Computed values

compound & symmetry & method & result \\
\hline
NpTlBr$_{5}$ & C2/c & r2SCAN+U & mean Bader charge (Tl) 0.76 e; mean Bader charge (Np) 2.17 e; mean Bader charge (Br) -0.59 e \\
PtRh$_{3}$Ru$_{3}$ & P6$_{3}$/m & r²SCAN & mean Bader charge (Ru) 0.23 e; mean Bader charge (Rh) -0.07 e; mean Bader charge (Pt) -0.47 e \\
Co$_{2}$Y$_{3}$B$_{2}$N$_{3}$ & I4/mmm & r²SCAN & mean Bader charge (Y) 1.94 e; mean Bader charge (Co) -0.18 e; mean Bader charge (B) 0.34 e; mean Bader charge (N) -2.05 e \\
Sc3Zn3Al2 & Cmcm & r²SCAN & mean Bader charge (Sc) 1.48 e; mean Bader charge (Zn) -1.72 e; mean Bader charge (Al) 0.37 e \\
Y2Co2B2C & C2/m & r²SCAN & mean Bader charge (Y) 1.72 e; mean Bader charge (Co) -0.15 e; mean Bader charge (B) -0.85 e; mean Bader charge (C) -1.42 e \\
WTl$_{6}$O$_{12}$ & R-3 & r²SCAN & mean Bader charge (Tl) 1.67 e; mean Bader charge (W) 3.15 e; mean Bader charge (O) -1.10 e \\
K2AgCdBr5 & Cmc21 & r2SCAN+rVV10 & mean Bader charge (K) 0.85 e; mean Bader charge (Ag) 0.48 e; mean Bader charge (Cd) 1.04 e; mean Bader charge (Br) -0.64 e \\
Cu$_{4}$Y$_{3}$Si$_{4}$ & Immm & r²SCAN & mean Bader charge (Y) 1.73 e; mean Bader charge (Cu) -0.60 e; mean Bader charge (Si) -0.70 e \\
AlAu$_{4}$Mn & C2/m & r²SCAN & mean Bader charge (Mn) 1.06 e; mean Bader charge (Au) -0.75 e; mean Bader charge (Al) 1.94 e \\
Rb$_{2}$SeI$_{4}$ & I4/mmm & r2SCAN+rVV10 & mean Bader charge (Rb) 0.83 e; mean Bader charge (Se) 0.08 e; mean Bader charge (I) -0.44 e \\
IO$_{2}$F & P2$_{1}$2$_{1}$2$_{1}$ & r2SCAN+rVV10 & mean Bader charge (I) 2.87 e; mean Bader charge (O) -1.10 e; mean Bader charge (F) -0.67 e \\
Pt$_{4}$Ti$_{3}$Mg & Pmma & r²SCAN & mean Bader charge (Mg) 1.61 e; mean Bader charge (Ti) 1.47 e; mean Bader charge (Pt) -1.50 e \\
AlPdCa$_{2}$ & R3m & r2SCAN+rVV10 & mean Bader charge (Ca) 1.08 e; mean Bader charge (Pd) -2.81 e; mean Bader charge (Al) 0.65 e \\
Sc3Co8Sn & P3m1 & r²SCAN & mean Bader charge (Sc) 1.49 e; mean Bader charge (Co) -0.54 e; mean Bader charge (Sn) -0.14 e \\
PtSrSi$_{2}$ & Cmcm & r²SCAN & mean Bader charge (Sr) 1.38 e; mean Bader charge (Pt) -1.82 e; mean Bader charge (Si) 0.22 e \\
Mn3Co & P-1 & r²SCAN & mean Bader charge (Mn) 0.17 e; mean Bader charge (Co) -0.51 e \\
Sc2Ni2BiSb & Pm & r²SCAN & mean Bader charge (Sc) 1.53 e; mean Bader charge (Ni) -0.85 e; mean Bader charge (Bi) -0.68 e; mean Bader charge (Sb) -0.69 e \\
Sc2IrGa & P4/mmm & r²SCAN & mean Bader charge (Sc) 1.55 e; mean Bader charge (Ir) -2.08 e; mean Bader charge (Ga) -1.02 e \\
La3NiAl3Si2 & P-62m & r²SCAN & mean Bader charge (La) 1.31 e; mean Bader charge (Ni) -1.46 e; mean Bader charge (Al) 0.34 e; mean Bader charge (Si) -1.75 e \\
Hf4GeSi & I422 & r²SCAN & mean Bader charge (Hf) 0.82 e; mean Bader charge (Ge) -1.64 e; mean Bader charge (Si) -1.63 e \\
Na2H2S & I4/mmm & r²SCAN & mean Bader charge (Na) 0.84 e; mean Bader charge (H) -0.05 e; mean Bader charge (S) -1.59 e \\
In$_{2}$MgLa$_{9}$ & P4/mmm & r²SCAN & mean Bader charge (La) 0.45 e; mean Bader charge (Mg) -0.62 e; mean Bader charge (In) -1.71 e \\
Zn$_{3}$IrCa & P4/nmm & r²SCAN & mean Bader charge (Ca) 1.45 e; mean Bader charge (Ir) -1.54 e; mean Bader charge (Zn) 0.03 e \\
K$_{3}$SbSeS$_{3}$ & R3c & r2SCAN+rVV10 & mean Bader charge (K) 0.82 e; mean Bader charge (Sb) 1.52 e; mean Bader charge (Se) -0.90 e; mean Bader charge (S) -1.02 e \\
Nb2Pd & P4/nmm & r²SCAN & mean Bader charge (Nb) 0.40 e; mean Bader charge (Pd) -0.79 e \\
Ru$_{2}$VNb$_{3}$ & Cmmm & r²SCAN & mean Bader charge (Nb) 0.76 e; mean Bader charge (V) 0.31 e; mean Bader charge (Ru) -1.30 e \\
BaCa(CO3)2 & P321 & r²SCAN & mean Bader charge (Ba) 1.68 e; mean Bader charge (Ca) 1.68 e; mean Bader charge (C) 2.33 e; mean Bader charge (O) -1.34 e \\
VRbCl$_{5}$ & Imm2 & r2SCAN+U+rVV10 & mean Bader charge (Rb) 0.90 e; mean Bader charge (V) 1.91 e; mean Bader charge (Cl) -0.56 e \\
Ba8Bi4O17 & Cm & r²SCAN & mean Bader charge (Ba) 1.58 e; mean Bader charge (Bi) 2.34 e; mean Bader charge (O) -1.29 e \\
Sn$_{2}$Ir$_{3}$Ca & P6/mmm & r²SCAN & mean Bader charge (Ca) 1.48 e; mean Bader charge (Ir) -0.93 e; mean Bader charge (Sn) 0.65 e \\
In$_{5}$CdLa$_{2}$ & I4/mmm & r²SCAN & mean Bader charge (La) 1.23 e; mean Bader charge (Cd) -0.34 e; mean Bader charge (In) -0.42 e \\
Ga$_{6}$RhY & P4/mmm & r²SCAN & mean Bader charge (Y) 1.66 e; mean Bader charge (Rh) -1.06 e; mean Bader charge (Ga) -0.10 e \\